Simulation summary

Q: What does PET-OMat-S (machine-learned potential) give for a neutral Ag-on-Ga antisite (Ag(Ga)) (site 1 of 2) in SnGa3Ag12 (space group P4/mmm) (32-atom supercell, referenced to the pure elements)?
A: The ΔEf is -0.06 eV.